Calculations on BaAlSi5O2N7 in P1, triclinic with r²SCAN (remark: signs depend on the cell's orientation) yield a piezoelectric coefficient e11 of 0.83 C m⁻², a piezoelectric coefficient e12 of -0.01 C m⁻², a piezoelectric coefficient e13 of 0.25 C m⁻², a piezoelectric coefficient e14 of -0.77 C m⁻², a piezoelectric coefficient e15 of -0.02 C m⁻² and a piezoelectric coefficient e16 of -0.05 C m⁻².